Relaxed structures from a DFT study of interstitial O near the interface of SiO2 on 4H-SiC(11-20)

They can include metastable forms and reference structures, such as a clean host or a free molecule. Learned potentials proposed many of the starting structures, and made any amorphous part.

A periodic cell (C80H4O58Si106, charge +2), relaxed in r2SCAN:
248
Lattice="10.6618 0 0 0 10.0772 0 0.455 0.5969 26.1351" pbc="T T T"
C 8.071 2.136 0.53
Si 2.775 0.186 0.624
C 2.772 2.102 0.621
C 6.386 9.539 0.602
Si 8.094 0.238 0.711
Si 4.539 5.202 0.706
C 4.518 7.093 0.654
C 10.018 7.241 0.745
Si 6.311 7.64 0.653
Si 0.975 2.653 0.776
Si 6.297 2.745 0.762
C 0.898 4.551 0.787
C 6.305 4.616 0.815
Si 9.887 5.371 0.782
C 1.052 9.535 0.757
Si 1.14 7.679 0.896
Si 8.986 2.747 2.138
Si 0.094 0.189 2.238
Si 5.424 0.172 2.158
Si 3.663 2.689 2.191
C 3.657 4.572 2.241
C 7.243 7.126 2.219
Si 3.697 7.729 2.245
Si 9.017 7.788 2.235
C 3.648 9.633 2.197
C 8.985 9.676 2.233
C 0.083 2.071 2.274
C 5.431 2.058 2.26
C 8.998 4.637 2.272
Si 1.881 5.181 2.285
Si 7.217 5.241 2.301
C 1.959 7.052 2.378
C 8.108 2.103 3.729
C 6.335 9.631 3.723
Si 2.785 0.184 3.754
Si 8.105 0.212 3.764
C 2.772 2.075 3.754
Si 0.99 2.696 3.795
Si 6.326 2.699 3.78
C 0.995 4.577 3.824
C 6.327 4.587 3.816
Si 4.554 5.217 3.776
Si 9.887 5.229 3.803
C 4.591 7.114 3.774
C 9.895 7.13 3.784
Si 1.017 7.734 3.829
Si 6.358 7.747 3.763
C 1.009 9.624 3.767
Si 0.119 0.183 5.315
Si 5.45 0.181 5.289
C 0.111 2.071 5.332
C 5.447 2.072 5.322
Si 3.669 2.699 5.295
Si 9 2.709 5.292
C 3.673 4.586 5.323
C 9.003 4.593 5.337
Si 1.899 5.218 5.337
Si 7.226 5.223 5.331
C 7.239 7.117 5.309
Si 3.688 7.737 5.31
Si 9.01 7.747 5.319
C 3.676 9.624 5.297
C 9 9.637 5.302
C 1.91 7.111 5.351
Si 2.793 0.178 6.843
Si 8.12 0.184 6.847
C 2.787 2.072 6.843
C 8.117 2.076 6.846
C 4.579 7.111 6.844
Si 6.353 7.738 6.846
C 6.346 9.626 6.834
Si 1.011 2.7 6.858
Si 6.342 2.7 6.853
C 1.015 4.585 6.877
C 6.346 4.586 6.872
Si 4.571 5.219 6.853
Si 9.903 5.223 6.86
C 9.907 7.117 6.855
Si 1.023 7.738 6.872
C 1.015 9.626 6.852
C 5.457 2.07 8.4
C 10.786 2.072 8.403
Si 3.681 2.697 8.375
Si 9.013 2.702 8.383
C 3.69 4.583 8.399
C 9.02 4.587 8.4
Si 1.915 5.219 8.404
Si 7.246 5.221 8.394
C 1.92 7.112 8.402
C 7.25 7.112 8.383
Si 3.696 7.733 8.38
Si 9.025 7.739 8.391
C 3.686 9.621 8.381
C 9.014 9.627 8.385
Si 5.46 10.253 8.383
Si 10.791 10.258 8.393
C 2.793 2.064 9.912
C 8.123 2.072 9.934
Si 1.019 2.702 9.931
Si 6.352 2.7 9.931
C 6.364 4.583 9.943
Si 4.589 5.215 9.929
Si 9.922 5.22 9.925
C 4.597 7.105 9.906
C 9.928 7.113 9.925
Si 1.038 7.735 9.935
Si 6.372 7.734 9.919
C 1.022 9.626 9.932
C 6.354 9.623 9.924
Si 2.798 10.248 9.923
Si 8.129 10.254 9.926
C 1.035 4.585 9.95
Si 3.681 2.692 11.431
C 7.292 7.109 11.448
Si 3.715 7.717 11.436
C 5.458 2.068 11.492
C 10.781 2.081 11.487
Si 9.012 2.705 11.462
C 3.708 4.568 11.477
C 9.046 4.587 11.467
Si 1.939 5.219 11.485
Si 7.27 5.217 11.466
C 1.941 7.109 11.465
Si 9.063 7.742 11.467
C 3.691 9.608 11.463
C 9.019 9.631 11.461
Si 5.457 10.251 11.464
Si 10.795 10.259 11.473
C 2.756 2.038 12.929
C 4.665 7.042 12.909
C 8.114 2.056 13.031
Si 1.028 2.732 12.999
Si 6.356 2.701 13.018
C 6.391 4.57 13.033
Si 4.612 5.166 13.021
Si 9.967 5.246 12.982
C 9.968 7.126 13.013
Si 1.09 7.748 13.018
Si 6.404 7.737 12.964
C 1.02 9.623 13.009
C 6.328 9.632 12.995
Si 2.786 10.234 12.996
Si 8.108 10.235 13.002
C 1.096 4.622 13.065
Si 3.575 2.613 14.447
Si 3.885 7.675 14.415
C 10.772 2.027 14.533
Si 9.012 2.77 14.484
C 9.069 4.633 14.492
Si 7.315 5.305 14.507
C 2.101 7.217 14.534
C 7.276 7.161 14.513
Si 9.034 7.714 14.544
C 3.737 9.535 14.503
C 9.005 9.572 14.48
Si 10.722 10.2 14.522
C 5.391 2.023 14.618
C 3.745 4.496 14.631
Si 1.999 5.335 14.634
Si 5.501 10.197 14.6
H 8.527 9.952 15.392
H 2.98 2.024 15.659
O 0.727 2.585 15.691
O 4.774 7.248 15.748
O 3.087 9.491 15.808
O 5.552 2.679 15.857
O 6.474 4.983 15.871
O 0.969 5.119 15.873
Si 10.02 5.344 15.949
O 9.708 6.953 15.869
O 6.226 9.445 15.859
O 0.591 9.457 15.864
O 8.44 2.401 15.974
Si 5.021 4.289 16.033
Si 6.314 7.796 16.005
Si 1.81 8.403 15.982
O 10.828 2.078 16.969
Si 9.379 2.877 17.228
O 9.535 4.499 17.247
O 1.687 7.583 17.343
O 6.94 7.437 17.45
O 4.453 4.551 17.492
O 8.811 2.332 18.586
Si 7.165 8.074 18.946
Si 1.751 7.739 18.955
O 8.613 8.812 18.97
Si 4.582 4.188 19.067
O 3.329 7.988 19.206
O 5.865 9.019 19.165
O 3.861 2.791 19.305
O 0.639 8.852 19.352
O 6.14 4.061 19.474
O 3.697 10.399 19.573
O 1.437 6.394 19.802
O 3.833 5.302 19.94
Si 4.401 9 19.853
Si 9.844 9.18 19.982
Si 3.222 1.671 20.249
Si 9.085 2.102 20.159
O 7.191 7.016 20.159
O 1.627 1.886 20.275
O 9.713 0.655 20.356
O 7.639 2.278 20.836
O 10.112 3.185 20.772
Si 2.497 5.645 20.79
Si 6.759 3.626 20.917
Si 0.95 2.931 21.305
O 1.77 4.324 21.353
O 9.722 8.426 21.396
O 4.551 8.652 21.421
O 7.662 4.836 21.454
Si 7.149 6.347 21.634
O 3.655 1.675 21.804
O 5.557 3.381 21.946
O 2.995 6.58 22.024
O 5.638 6.392 22.209
Si 4.367 7.371 22.391
Si 4.868 2.16 22.73
O 0.978 2.297 22.81
O 8.106 7.016 22.752
Si 8.978 8.371 22.818
O 5.869 0.935 22.978
O 7.982 9.6 23.131
Si 7.161 0.677 23.905
O 8.046 2.037 23.949
O 4.353 7.911 23.912
O 10.121 8.296 23.973
O 4.374 2.728 24.145
O 10.006 3.795 24.055
Si 0.819 3.149 24.168
O 2.171 4.058 24.363
O 7.553 4.574 24.443
Si 8.611 3.322 24.743
Si 3.57 3.666 25.151
Si 3.924 8.371 25.378
Si 10.274 8.989 25.408
O 6.451 10.475 25.376
O 4.298 5.08 25.526
Si 7.736 5.814 25.497
O 7.42 7.438 25.464
O 3.836 10.01 25.493
O 9.137 10.135 25.537
O 0.721 2.468 25.646
O 0.944 9.979 25.553
H 5.983 2.89 25.737
O 9.345 5.671 25.684
O 2.436 7.762 25.715
H 1.875 5.539 26.045

A periodic cell (C80H4O58Si106, charge +2), relaxed in r2SCAN:
248
Lattice="10.6618 0 0 0 10.0772 0 0.455 0.5969 26.1351" pbc="T T T"
C 8.077 2.128 0.524
Si 2.781 0.178 0.618
C 2.777 2.094 0.615
C 4.523 7.085 0.648
Si 6.316 7.631 0.647
C 6.392 9.531 0.595
Si 8.099 0.23 0.705
Si 4.544 5.193 0.699
C 10.023 7.233 0.739
Si 0.98 2.646 0.769
Si 6.302 2.737 0.755
C 0.903 4.543 0.781
C 6.31 4.609 0.808
Si 9.892 5.363 0.775
C 1.057 9.527 0.751
Si 1.145 7.671 0.89
Si 8.991 2.739 2.131
Si 0.099 0.181 2.232
Si 5.429 0.164 2.151
Si 3.668 2.681 2.185
C 3.662 4.564 2.235
C 7.248 7.118 2.213
Si 3.703 7.721 2.239
Si 9.022 7.78 2.229
C 3.654 9.625 2.191
C 8.991 9.668 2.227
C 0.088 2.063 2.268
C 5.436 2.05 2.254
C 9.004 4.629 2.266
Si 1.887 5.173 2.279
Si 7.223 5.233 2.294
C 1.965 7.044 2.371
Si 2.791 0.176 3.748
C 2.778 2.067 3.747
C 8.114 2.095 3.723
C 6.341 9.623 3.716
Si 8.11 0.204 3.758
Si 0.996 2.688 3.789
Si 6.331 2.691 3.774
C 1.001 4.569 3.817
C 6.332 4.579 3.809
Si 4.56 5.209 3.77
Si 9.893 5.221 3.797
C 4.596 7.106 3.768
C 9.901 7.121 3.777
Si 1.023 7.726 3.823
Si 6.364 7.739 3.757
C 1.015 9.616 3.76
Si 0.125 0.175 5.309
Si 5.456 0.172 5.283
C 0.117 2.063 5.325
C 5.453 2.064 5.316
Si 3.675 2.69 5.289
Si 9.006 2.7 5.285
C 3.679 4.578 5.316
C 9.009 4.585 5.33
Si 1.905 5.21 5.331
Si 7.232 5.215 5.325
C 1.916 7.103 5.345
C 7.245 7.109 5.303
Si 3.693 7.729 5.304
Si 9.016 7.738 5.313
C 3.682 9.616 5.29
C 9.006 9.629 5.295
Si 2.799 0.17 6.837
Si 8.126 0.176 6.841
C 2.793 2.064 6.837
C 8.124 2.068 6.839
Si 6.348 2.692 6.847
Si 4.577 5.211 6.846
C 4.585 7.103 6.838
C 9.914 7.109 6.849
Si 6.359 7.73 6.839
C 1.021 9.617 6.845
C 6.352 9.617 6.828
Si 1.017 2.692 6.852
C 1.022 4.577 6.871
C 6.352 4.578 6.865
Si 9.909 5.215 6.854
Si 1.03 7.729 6.866
C 5.463 2.062 8.394
C 10.792 2.064 8.397
Si 3.688 2.689 8.368
Si 9.019 2.694 8.377
C 3.696 4.575 8.392
C 9.027 4.579 8.393
Si 1.922 5.211 8.397
Si 7.252 5.212 8.388
C 1.927 7.104 8.395
C 7.257 7.104 8.376
Si 3.702 7.725 8.373
Si 9.032 7.73 8.385
C 3.693 9.613 8.375
C 9.021 9.619 8.379
Si 5.466 10.245 8.376
Si 10.797 10.249 8.387
C 2.8 2.056 9.905
C 8.129 2.063 9.928
Si 1.026 2.693 9.924
Si 6.358 2.691 9.925
C 1.042 4.577 9.944
C 6.371 4.574 9.936
Si 4.596 5.206 9.923
Si 9.929 5.212 9.918
C 4.604 7.096 9.899
C 9.934 7.105 9.919
Si 1.045 7.727 9.928
Si 6.379 7.725 9.913
C 1.028 9.618 9.926
C 6.36 9.615 9.917
Si 2.805 10.239 9.916
Si 8.136 10.246 9.919
Si 3.688 2.683 11.425
C 7.298 7.101 11.442
Si 3.722 7.708 11.43
C 5.465 2.06 11.485
C 10.788 2.073 11.481
Si 9.018 2.697 11.455
C 3.715 4.559 11.471
C 9.053 4.579 11.46
Si 1.946 5.211 11.478
Si 7.276 5.208 11.459
C 1.948 7.1 11.458
Si 9.07 7.733 11.46
C 3.698 9.6 11.456
C 9.026 9.622 11.455
Si 5.464 10.243 11.458
Si 10.802 10.25 11.467
C 2.763 2.029 12.923
C 4.672 7.034 12.903
C 8.121 2.047 13.024
Si 1.035 2.724 12.993
Si 6.363 2.692 13.012
C 6.399 4.562 13.027
Si 4.619 5.157 13.015
Si 9.974 5.237 12.975
C 9.975 7.117 13.007
Si 1.097 7.739 13.012
Si 6.411 7.729 12.958
C 1.027 9.614 13.002
C 6.335 9.624 12.989
Si 2.793 10.225 12.99
Si 8.114 10.227 12.996
C 1.103 4.613 13.059
Si 3.582 2.604 14.441
Si 3.892 7.666 14.409
C 10.779 2.019 14.526
Si 9.018 2.761 14.477
C 9.076 4.624 14.486
Si 7.322 5.296 14.5
C 2.108 7.208 14.527
C 7.282 7.152 14.507
Si 9.041 7.705 14.538
C 3.744 9.527 14.497
C 9.012 9.563 14.474
Si 10.729 10.192 14.515
C 5.398 2.015 14.611
C 3.752 4.487 14.624
Si 2.006 5.327 14.628
Si 5.508 10.189 14.594
H 8.536 9.943 15.387
H 2.987 2.015 15.654
O 0.73 2.579 15.685
O 4.78 7.239 15.742
O 3.094 9.481 15.803
O 5.557 2.671 15.851
O 6.481 4.974 15.864
O 0.976 5.111 15.867
Si 10.027 5.335 15.943
O 9.714 6.944 15.863
O 0.597 9.449 15.858
O 6.232 9.437 15.853
O 8.447 2.391 15.967
Si 5.028 4.28 16.026
Si 6.321 7.787 15.998
Si 1.817 8.394 15.976
O 10.833 2.067 16.962
Si 9.384 2.867 17.221
O 9.541 4.489 17.24
O 1.691 7.574 17.337
O 6.945 7.428 17.443
O 4.46 4.545 17.486
O 8.816 2.324 18.579
Si 1.757 7.732 18.949
Si 7.172 8.065 18.939
O 8.62 8.801 18.964
Si 4.587 4.181 19.061
O 3.335 7.983 19.198
O 5.873 9.011 19.16
O 3.86 2.787 19.298
O 0.645 8.845 19.346
O 6.144 4.05 19.468
O 3.709 10.393 19.567
O 1.445 6.387 19.796
Si 4.408 8.992 19.847
O 3.842 5.297 19.935
Si 9.85 9.171 19.975
Si 3.227 1.664 20.242
Si 9.09 2.094 20.152
O 7.197 7.006 20.152
O 9.717 0.646 20.349
O 1.631 1.874 20.269
O 7.644 2.269 20.831
O 10.118 3.176 20.765
Si 2.504 5.636 20.783
Si 6.763 3.617 20.912
Si 0.956 2.921 21.298
O 1.778 4.313 21.343
O 7.667 4.827 21.447
O 9.728 8.418 21.39
O 4.556 8.643 21.415
Si 7.155 6.338 21.628
O 3.66 1.668 21.798
O 5.563 3.373 21.942
O 3 6.57 22.019
O 5.644 6.383 22.203
Si 4.372 7.362 22.385
Si 4.873 2.152 22.724
O 8.112 7.008 22.745
O 0.984 2.289 22.804
Si 8.983 8.362 22.811
O 5.873 0.926 22.971
O 7.987 9.592 23.125
Si 7.166 0.669 23.898
O 8.051 2.028 23.942
O 4.359 7.903 23.906
O 10.01 3.787 24.049
O 10.127 8.288 23.966
O 4.377 2.718 24.14
Si 0.824 3.141 24.162
O 2.175 4.05 24.357
O 7.558 4.566 24.437
Si 8.616 3.313 24.737
Si 3.574 3.658 25.145
Si 3.929 8.363 25.372
Si 10.279 8.98 25.402
O 6.457 10.467 25.369
O 4.304 5.072 25.52
Si 7.742 5.806 25.49
O 7.425 7.43 25.457
O 0.949 9.971 25.547
O 3.842 10.002 25.487
O 9.142 10.127 25.53
O 0.726 2.46 25.64
H 5.989 2.883 25.73
O 9.35 5.663 25.677
O 2.441 7.755 25.709
H 1.88 5.531 26.039

A periodic cell (C80H4O58Si106, net moment 2 μB), relaxed in r2SCAN:
248
Lattice="10.6618 0 0 0 10.0772 0 0.455 0.5969 26.1351" pbc="T T T"
C 8.087 2.136 0.536
Si 2.785 0.177 0.626
C 2.78 2.096 0.628
C 6.406 9.537 0.611
Si 8.106 0.233 0.707
Si 4.555 5.198 0.709
C 4.534 7.09 0.653
C 10.036 7.242 0.732
Si 6.325 7.644 0.653
Si 0.984 2.646 0.767
Si 6.315 2.744 0.768
C 0.913 4.546 0.78
C 6.32 4.616 0.819
Si 9.905 5.375 0.779
C 1.07 9.53 0.759
Si 1.157 7.687 0.886
Si 9.002 2.745 2.136
Si 0.11 0.186 2.22
Si 5.438 0.166 2.155
Si 3.678 2.684 2.192
C 3.672 4.567 2.24
C 7.259 7.123 2.216
Si 3.708 7.725 2.24
Si 9.034 7.788 2.221
C 3.666 9.63 2.199
C 9 9.674 2.23
C 0.097 2.069 2.268
C 5.445 2.054 2.262
C 9.015 4.637 2.269
Si 1.899 5.177 2.279
Si 7.237 5.241 2.301
C 1.971 7.047 2.369
Si 2.796 0.178 3.745
C 8.123 2.1 3.728
C 6.351 9.628 3.725
Si 8.12 0.207 3.754
C 2.786 2.07 3.752
Si 1.005 2.691 3.787
Si 6.342 2.694 3.779
C 1.011 4.573 3.816
C 6.343 4.584 3.813
Si 4.572 5.211 3.773
Si 9.905 5.226 3.797
C 4.606 7.11 3.77
C 9.91 7.127 3.777
Si 1.03 7.731 3.815
Si 6.374 7.744 3.755
C 1.022 9.621 3.762
Si 0.134 0.176 5.301
Si 5.465 0.175 5.279
C 0.127 2.067 5.324
C 5.463 2.068 5.32
Si 3.685 2.691 5.29
Si 9.015 2.702 5.288
C 3.688 4.581 5.317
C 9.019 4.589 5.33
Si 1.915 5.211 5.327
Si 7.243 5.216 5.327
C 1.923 7.106 5.343
C 7.254 7.113 5.305
Si 3.701 7.731 5.299
Si 9.024 7.743 5.306
C 3.69 9.62 5.293
C 9.014 9.634 5.3
Si 2.806 0.171 6.832
Si 8.134 0.178 6.836
C 2.803 2.066 6.839
C 8.133 2.072 6.843
Si 1.025 2.691 6.848
Si 4.587 5.21 6.846
C 4.592 7.105 6.838
C 9.921 7.111 6.848
Si 6.366 7.732 6.834
C 1.028 9.619 6.847
C 6.358 9.62 6.831
Si 6.356 2.691 6.85
C 1.03 4.579 6.868
C 6.36 4.58 6.866
Si 9.917 5.215 6.852
Si 1.036 7.731 6.859
C 5.474 2.064 8.399
C 10.801 2.065 8.394
Si 3.699 2.686 8.37
Si 9.025 2.692 8.382
C 3.704 4.574 8.393
C 9.034 4.58 8.391
Si 1.93 5.21 8.391
Si 7.258 5.21 8.388
C 1.932 7.104 8.394
C 7.262 7.105 8.376
Si 3.709 7.725 8.368
Si 9.036 7.731 8.378
C 3.698 9.613 8.377
C 9.026 9.621 8.382
Si 5.474 10.246 8.373
Si 10.804 10.248 8.38
C 2.814 2.054 9.91
C 8.139 2.065 9.937
Si 1.041 2.69 9.912
Si 6.366 2.686 9.935
C 1.049 4.576 9.938
C 6.378 4.574 9.934
Si 4.604 5.201 9.924
Si 9.933 5.209 9.913
C 4.608 7.094 9.897
C 9.939 7.104 9.915
Si 1.049 7.724 9.922
Si 6.383 7.725 9.908
C 1.033 9.615 9.927
C 6.363 9.615 9.918
Si 2.813 10.237 9.914
Si 8.139 10.246 9.916
Si 3.711 2.674 11.433
C 7.299 7.1 11.439
Si 3.731 7.702 11.427
C 5.488 2.059 11.496
C 10.796 2.068 11.465
Si 9.028 2.695 11.467
C 3.722 4.553 11.473
C 9.057 4.577 11.454
Si 1.959 5.205 11.466
Si 7.276 5.204 11.46
C 1.951 7.097 11.458
Si 9.068 7.731 11.451
C 3.703 9.594 11.457
C 9.026 9.623 11.46
Si 5.471 10.243 11.458
Si 10.802 10.244 11.456
C 2.775 2.017 12.927
Si 1.087 2.733 12.911
C 4.672 7.023 12.899
C 8.164 2.053 13.049
C 1.104 4.603 13.044
C 6.407 4.562 13.02
Si 4.621 5.145 13.027
Si 9.972 5.226 12.963
C 9.974 7.11 12.994
Si 1.099 7.711 13.015
Si 6.408 7.73 12.953
C 1.028 9.606 12.999
C 6.333 9.623 12.992
Si 2.802 10.21 12.995
Si 8.108 10.232 12.994
Si 6.379 2.683 13.057
Si 3.873 7.653 14.399
Si 3.622 2.578 14.458
Si 8.999 2.78 14.539
C 9.076 4.622 14.477
Si 7.311 5.294 14.493
C 2.09 7.167 14.539
C 7.286 7.154 14.5
Si 9.044 7.691 14.525
C 3.738 9.497 14.492
C 9.002 9.566 14.479
Si 10.733 10.11 14.503
C 5.41 2.017 14.572
C 10.869 2.03 14.557
C 3.757 4.471 14.634
Si 2.011 5.284 14.635
Si 5.474 10.195 14.593
H 8.531 9.927 15.4
O 0.767 2.356 15.645
H 2.987 1.999 15.653
O 4.77 7.222 15.72
O 0.946 4.979 15.836
O 9.765 6.946 15.822
O 3.083 9.436 15.817
O 6.219 9.429 15.84
O 5.531 2.653 15.886
O 6.482 4.971 15.85
Si 10.013 5.325 15.942
O 0.596 9.424 15.859
O 8.577 2.347 16.029
Si 6.3 7.779 15.988
Si 1.815 8.351 15.993
Si 5.046 4.242 16.06
O 9.42 4.597 17.226
O 6.902 7.383 17.423
O 1.65 7.535 17.351
Si 9.111 2.993 17.475
O 4.502 4.562 17.515
O 10.235 2.22 18.28
O 7.985 2.82 18.596
Si 7.14 8.023 18.919
O 8.603 8.702 18.887
Si 1.693 7.806 18.962
Si 4.546 4.256 19.115
O 5.845 8.977 19.125
O 3.258 8.122 19.174
O 3.767 2.889 19.349
O 0.585 8.936 19.273
O 6.043 4.181 19.649
O 3.825 10.498 19.628
Si 9.058 2.222 19.797
Si 4.4 9.035 19.848
O 3.734 5.419 19.867
O 1.372 6.511 19.877
Si 9.775 9.25 19.894
O 7.15 6.995 20.149
O 9.468 0.692 20.156
Si 3.218 1.725 20.296
O 1.618 1.822 20.333
O 10.07 3.215 20.669
Si 2.434 5.678 20.793
O 7.733 2.306 20.88
Si 6.831 3.611 20.968
Si 0.866 2.935 21.238
O 1.728 4.326 21.294
O 9.728 8.537 21.349
O 4.535 8.619 21.4
O 7.713 4.858 21.492
Si 7.159 6.346 21.633
O 3.668 1.762 21.845
O 5.662 3.391 22.064
O 2.988 6.552 22.056
O 5.651 6.39 22.23
Si 4.366 7.351 22.389
O 8.13 7.069 22.706
Si 4.908 2.176 22.764
O 0.919 2.337 22.772
Si 9 8.422 22.773
O 5.853 0.903 22.999
O 7.995 9.622 23.141
Si 7.162 0.684 23.909
O 4.358 7.914 23.904
O 10.141 8.323 23.938
O 8.034 2.048 23.972
Si 0.82 3.155 24.146
O 10.01 3.821 24.084
O 4.401 2.703 24.194
O 2.19 4.044 24.349
O 7.559 4.586 24.45
Si 8.614 3.33 24.747
Si 3.578 3.658 25.159
Si 3.94 8.367 25.375
Si 10.299 9 25.384
O 6.458 10.472 25.382
O 4.306 5.077 25.534
Si 7.747 5.82 25.504
O 7.426 7.44 25.462
O 0.972 9.966 25.529
O 3.853 10.004 25.496
O 9.153 10.134 25.536
O 0.74 2.466 25.629
H 6 2.896 25.744
O 9.353 5.684 25.689
O 2.457 7.75 25.713
H 1.891 5.534 26.039

A periodic cell (C80H4O58Si106, charge -2), relaxed in r2SCAN:
248
Lattice="10.6618 0 0 0 10.0772 0 0.455 0.5969 26.1351" pbc="T T T"
C 8.087 2.129 0.536
Si 2.786 0.168 0.628
C 2.782 2.089 0.627
C 4.533 7.083 0.65
C 6.406 9.531 0.614
Si 8.107 0.225 0.712
Si 4.556 5.191 0.715
C 10.035 7.235 0.731
Si 6.326 7.637 0.657
Si 0.986 2.64 0.772
Si 6.315 2.736 0.77
C 0.913 4.54 0.782
C 6.322 4.61 0.821
Si 9.905 5.367 0.786
C 1.069 9.522 0.757
Si 1.156 7.68 0.888
Si 9.002 2.737 2.142
Si 0.111 0.178 2.222
Si 5.439 0.157 2.161
Si 3.678 2.676 2.196
C 3.672 4.56 2.24
C 7.259 7.116 2.215
Si 3.709 7.717 2.244
Si 9.035 7.78 2.226
C 3.666 9.622 2.195
C 9.001 9.666 2.23
C 5.445 2.046 2.259
C 0.096 2.061 2.265
C 9.015 4.629 2.27
Si 1.899 5.17 2.285
Si 7.237 5.233 2.308
C 1.972 7.039 2.367
Si 2.796 0.17 3.749
C 2.785 2.062 3.748
C 8.122 2.092 3.724
C 6.351 9.62 3.722
Si 8.121 0.199 3.76
Si 1.003 2.682 3.789
Si 6.341 2.685 3.784
C 1.011 4.565 3.813
C 6.343 4.576 3.812
Si 4.571 5.203 3.781
Si 9.904 5.217 3.805
C 4.606 7.102 3.767
C 9.91 7.119 3.775
Si 1.031 7.723 3.82
Si 6.374 7.736 3.761
C 1.022 9.612 3.756
Si 0.133 0.167 5.305
Si 5.464 0.166 5.286
C 0.125 2.058 5.311
C 5.462 2.059 5.314
Si 3.683 2.681 5.298
Si 9.014 2.692 5.295
C 3.687 4.572 5.315
C 9.018 4.58 5.328
Si 1.913 5.202 5.335
Si 7.241 5.207 5.337
C 1.923 7.097 5.337
C 7.253 7.104 5.302
Si 3.701 7.722 5.306
Si 9.024 7.734 5.314
C 3.689 9.611 5.287
C 9.013 9.625 5.295
Si 2.805 0.162 6.838
Si 8.133 0.169 6.844
C 2.801 2.057 6.832
C 8.13 2.063 6.837
Si 1.022 2.681 6.846
C 4.59 7.095 6.833
C 9.919 7.102 6.844
Si 6.365 7.723 6.844
C 1.027 9.609 6.836
C 6.357 9.611 6.825
Si 6.353 2.681 6.858
C 1.028 4.57 6.861
C 6.358 4.571 6.864
Si 4.583 5.199 6.858
Si 9.914 5.205 6.863
Si 1.035 7.722 6.865
C 5.472 2.054 8.388
C 10.8 2.056 8.364
Si 3.695 2.674 8.384
Si 9.024 2.681 8.393
C 3.7 4.564 8.389
C 9.03 4.57 8.39
Si 1.925 5.199 8.401
Si 7.253 5.199 8.404
C 1.929 7.093 8.385
C 7.259 7.095 8.372
Si 3.705 7.714 8.378
Si 9.034 7.723 8.389
C 3.696 9.602 8.367
C 9.024 9.613 8.374
Si 5.472 10.237 8.38
Si 10.803 10.24 8.383
C 2.816 2.045 9.907
C 8.132 2.058 9.929
Si 1.036 2.676 9.901
Si 6.361 2.674 9.946
C 1.043 4.566 9.927
C 6.371 4.564 9.934
Si 4.595 5.185 9.943
Si 9.926 5.198 9.931
C 4.603 7.08 9.892
C 9.932 7.096 9.912
Si 1.046 7.715 9.929
Si 6.377 7.714 9.918
C 1.032 9.603 9.909
C 6.361 9.603 9.908
Si 2.811 10.229 9.921
Si 8.135 10.241 9.925
C 10.781 2.059 11.386
C 1.946 7.084 11.445
C 7.288 7.089 11.436
Si 3.722 7.689 11.435
C 3.706 9.579 11.443
C 5.499 2.05 11.482
Si 3.713 2.651 11.478
Si 9.024 2.681 11.489
C 3.712 4.537 11.472
C 9.044 4.571 11.458
Si 1.946 5.192 11.481
Si 7.26 5.188 11.484
Si 9.057 7.729 11.46
C 9.019 9.618 11.45
Si 5.47 10.239 11.463
Si 10.8 10.242 11.453
C 2.757 1.998 12.907
Si 1.043 2.688 12.886
C 4.658 7.001 12.9
C 6.388 4.548 13.035
C 1.085 4.595 13.026
Si 9.963 5.224 12.98
C 9.961 7.11 12.987
Si 1.084 7.72 13.006
Si 6.392 7.729 12.958
C 1.023 9.587 12.976
C 6.332 9.622 12.985
Si 2.782 10.214 12.977
Si 8.115 10.252 13.009
C 8.197 2.068 13.091
Si 6.366 2.655 13.092
Si 4.588 5.105 13.056
C 0.299 2.043 14.431
Si 3.846 7.645 14.392
C 5.327 2.022 14.547
C 9.066 4.64 14.5
Si 7.3 5.287 14.509
C 2.061 7.167 14.527
C 7.282 7.158 14.491
Si 9.037 7.732 14.515
C 3.729 9.483 14.462
C 9.033 9.586 14.463
Si 10.76 10.241 14.483
Si 9.211 2.772 14.583
C 3.693 4.454 14.647
Si 1.97 5.265 14.64
Si 5.445 10.227 14.583
Si 3.259 2.536 14.654
O 1.464 2.448 15.22
H 8.554 9.964 15.375
O 4.748 7.229 15.718
O 5.657 2.693 15.784
O 9.737 7.001 15.833
O 3.083 9.427 15.802
O 6.193 9.432 15.829
O 0.598 9.482 15.839
O 0.911 5.045 15.867
O 6.418 5.04 15.855
Si 9.985 5.38 15.944
Si 1.782 8.385 15.95
Si 5.016 4.205 16.009
Si 6.28 7.785 15.957
H 3.452 2.109 16.064
O 8.696 2.386 16.082
O 9.4 4.686 17.265
O 1.632 7.582 17.334
O 6.879 7.41 17.415
Si 9.126 3.078 17.504
O 4.499 4.523 17.495
O 10.243 2.356 18.391
O 7.982 2.869 18.616
Si 1.68 7.815 18.933
Si 7.128 8.039 18.895
O 8.593 8.72 18.896
Si 4.542 4.254 19.079
O 5.839 8.996 19.144
O 3.25 8.102 19.19
O 0.586 8.948 19.294
O 3.784 2.885 19.378
O 3.78 10.485 19.623
O 6.027 4.209 19.657
Si 9.08 2.265 19.79
O 3.717 5.412 19.839
Si 4.384 9.035 19.838
O 1.356 6.515 19.855
Si 9.769 9.277 19.886
O 9.469 0.717 20.148
O 7.143 7.009 20.134
Si 3.207 1.723 20.294
O 1.611 1.84 20.349
O 10.045 3.223 20.776
Si 2.425 5.686 20.761
O 7.727 2.309 20.883
Si 6.825 3.613 20.949
Si 0.865 2.95 21.258
O 1.726 4.343 21.305
O 4.524 8.638 21.402
O 9.721 8.565 21.35
O 7.7 4.864 21.49
Si 7.151 6.353 21.608
O 3.669 1.738 21.846
O 2.982 6.561 22.03
O 5.661 3.391 22.062
O 5.645 6.403 22.219
Si 4.357 7.358 22.371
O 8.122 7.072 22.691
Si 4.905 2.177 22.753
O 0.955 2.337 22.792
Si 8.992 8.424 22.764
O 5.85 0.906 23.008
O 7.986 9.617 23.154
Si 7.159 0.685 23.912
O 4.345 7.906 23.898
O 10.13 8.317 23.937
O 8.04 2.043 23.976
O 10.016 3.816 24.091
O 4.391 2.704 24.186
Si 0.829 3.157 24.155
O 2.189 4.058 24.365
O 7.565 4.58 24.452
Si 8.618 3.324 24.75
Si 3.58 3.655 25.162
Si 3.938 8.358 25.371
Si 10.296 8.991 25.384
O 6.457 10.473 25.387
O 4.312 5.071 25.535
Si 7.748 5.813 25.508
O 7.426 7.433 25.462
O 0.97 9.957 25.525
O 3.851 9.995 25.494
O 9.153 10.129 25.539
O 0.745 2.46 25.632
H 6.003 2.897 25.74
O 9.354 5.681 25.691
O 2.454 7.743 25.712
H 1.889 5.529 26.043
